Calculated properties

bare (110) face of molybdenum, reaction RuO4 → Ru* + O* + O* + O* + O*, 1.12 nm² supercell, gas pressure 10 Pa by transition-state theory on rev-vdW-DF2//r²SCAN+rVV10 (remark: this method missed its lab check on sticking probabilities) -> lg(r<sub>net</sub> / s⁻¹) per site, competing pathways excluded, T = 150 °C -17.4, lg(r<sub>net</sub> / s⁻¹) per site, competing pathways excluded, T = 250 °C -11.4, lg(r<sub>net</sub> / s⁻¹) per site, competing pathways excluded, T = 350 °C -7.4, lg(r<sub>net</sub> / s⁻¹) per site, competing pathways excluded, T = 450 °C -4.4
an O vacancy with added 2 H near the interface of amorphous SiO2 on amorphous InGaZnO4 (model 2), 0.5 Å into the amorphous InGaZnO4 from interface 2 by r2SCAN (remark: one site in one model; the defect moves or rebonds away from this site; a lower structure may be missing; the passivant doesn't stay bonded at the defect; a nearby site is lower; a lower state of another sort isn't counted; includes a wider rearrangement of the stack; an unsure charge correction; not checked against measurements) -> ΔE<sub>pass</sub> relative to H<sub>2</sub> molecules, E<sub>F</sub> at mid-gap of a-InGaZnO<sub>4</sub> (negative = exothermic) -1.63 eV
substitutional Si on the N site (Si_N) in freestanding monolayer h-BN by r²SCAN+rVV10 (remark: the conduction band edge is a weakly bound state; such values missed their lab check) -> donor ionization energy (+/0) 5.44 eV, trap depth E<sub>c</sub> − E<sub>t</sub> (0/−) 2.51 eV
the gas-phase dissociative ionization e⁻ + ScCp3 → ScCp2⁺ + Cp + 2 e⁻ by B2GP-PLYP-D3(BJ)//ωB97X-D3(BJ) (remark: not checked against measurements) -> thermochemical threshold E<sub>th</sub>(0 K) 8.33 eV
a-GaZnO (Ga:Zn = 1:2), Zn atom (bonded to 4 O; 3.48 Å from the defect) at an O vacancy (charge +2; the missing O was bonded to 2 Ga and 2 Zn; nearest metals Zn at 1.6 Å, Zn at 2.1 Å, Ga at 2.4 Å, Ga at 2.9 Å and Zn at 3.1 Å) by r2SCAN (remark: such values missed their lab check; a learned potential made the glass; includes a lasting rearrangement of the glass) -> ⁶⁷Zn quadrupole coupling constant (C_Q) 28.5 MHz, electric-field-gradient (EFG) asymmetry η 0.16
monoclinic hafnium oxide (P2<sub>1</sub>/c, #14), H interstitial, charge 0, spin 1/2, about C1 symmetry, nucleus: Hf with 7 O at 2.05 to 2.26 Å and 1 H at 2.13 Å, 2.13 Å from the atom with the most spin by DD-PBE0 on HSE06 geometries (remark: this charge is never the stable one; the isotropic part lacks core polarization) -> Hf-177 isotropic HFCC 19.6 MHz, ¹⁷⁷Hf anisotropic hyperfine parameter b (A∥ = a + 2b) 7.76 MHz
rock salt titanium carbide (Fm-3m, #225), substitutional Hf impurity at the Ti site by r2SCAN (remark: not checked against measurements) -> isotropic elastic dipole (positive for lattice expansion) 8.4 eV
(001)-oriented polar orthorhombic Hf<sub>0.5</sub>Zr<sub>0.5</sub>O<sub>2</sub> (space group Pca2_1) between short-circuited (110)-oriented tungsten electrodes, 8 cation monolayers of ordered alloy, misfit taken up by straining the bcc W, abrupt interfaces, no domain walls, 1/2 ML of H added at the top interface (ML = one per outermost cation), upward polarization referred to cubic fluorite by TASK on r²SCAN+rVV10 geometries (remark: not checked against measurements) -> n-type Schottky barrier shift at the top interface with respect to the stoichiometric case -0.16 eV
gas-phase reaction InH2(NEt2) → InH2 + NEt2 by PBE0-D3(BJ) -> reactant In-N distance to the leaving group 2.026 Å, summed Wiberg-Mayer bond order to the departing ligand 1.01, relaxed force constant of the cleaved bond, before cleavage 282 N/m, total Bader charge of the departing ligand in the reactant complex -0.52 e, D<sub>e</sub> (frozen fragment geometries) 274 kJ mol⁻¹
transition state of the gas-phase ligand exchange SiH2Cl2 + Al(N(CH3)2)3 → SiHCl2N(CH3)2 + AlH(N(CH3)2)2, singlet channel, step 1 out of 2 by ωB97X-D3(BJ) -> Al-H bond distance (bond that forms during the reaction) 1.85 Å, bond order (Mayer) of the Al–H bond formed on going from reactants to products 0.31
Si(001)-(2×1) with SB steps having rebonded edges and H passivation away from the reaction site, reaction Si3H8(g) → SiH(SiH3)2* + H* (dissociative adsorption) at the two atoms of the upper terrace's last dimer (bare Si and bare Si), 4.73 nm² surface cell by HSE06-D3(BJ)//r²SCAN+rVV10 (remark: r2SCAN+rVV10 missed its lab check on barriers) -> barrier height referenced to the adsorbed state 0.23 eV, saddle-point energy relative to the separated reactants -0.47 eV, ΔE‡_rev 2.25 eV, energetic span of the reaction path (largest rise from any state to a later one) 0.23 eV
amorphous WO<sub>3</sub> with 4.1 OH/nm² (model of the native oxide on W), inhibitor layer of ethanol (bound by EtOH + OH* → C2H5O* + H2O), 1.46 nm² supercell by HSE06-D3(BJ)//r²SCAN+rVV10 (remark: r2SCAN+rVV10 missed its lab check on layers' densities and losses; one patch of a glass that a learned potential made; this layer may not form) -> differential adsorption reaction energy per molecule, 0 → 0.7 molecules/nm² (negative = exothermic) -0.38 eV, differential adsorption reaction energy per molecule, 0.7 → 1.4 molecules/nm² (negative = exothermic) -0.47 eV, differential adsorption reaction energy per molecule, 1.4 → 2 molecules/nm² (negative = exothermic) -0.22 eV, differential adsorption reaction energy per molecule, 2 → 2.7 molecules/nm² (negative = exothermic) -0.14 eV
Ca-Au compound Ca<sub>3</sub>Au<sub>4</sub> (R-3, #148), structure optimized with r2SCAN by HSE06 + Boltzmann transport with a constant mean free path (remark: not checked against measurements) -> three-axis-averaged transverse orbital Δρ/ρ(0) at Bℓ = 100 T nm (ℓ the mean free path) 4.7 %, three-axis-averaged transverse orbital Δρ/ρ(0) at Bℓ = 1000 T nm (ℓ the mean free path) 98 %, orbital Δρ<sub>∥</sub>/ρ<sub>0</sub> averaged over three axes at Bℓ = 100 T·nm 2.4 %, orbital Δρ<sub>∥</sub>/ρ<sub>0</sub> averaged over three axes at Bℓ = 1000 T·nm 40 %
CH<sub>2</sub>C(C)C(C)CH<sub>2</sub>O* + O* -> CH<sub>2</sub>C(C)C(C)CHO* + OH* on Ru (0001) by rev-vdW-DF2 (remark: this method missed its lab check) -> E<sub>act</sub> vs. separately adsorbed reactants 1.79 eV
WOCl<sub>4</sub> (tungsten oxytetrachloride) (I4, #79) by rev-vdW-DF2 (remark: has imaginary modes; on a k-mesh that can miss the band edges) -> computed electronic band gap 1.83 eV
rock salt magnesium oxide, substitutional Al impurity at the Mg site by DD-RSH-CAM + a hydrogenic model with r²SCAN's band mass (remark: the host's gap may be too wide; this method missed its lab check) -> trap level E<sub>t</sub> − E<sub>v</sub> (+/0) 8.47 eV, donor ionization energy (+/0) 0.05 eV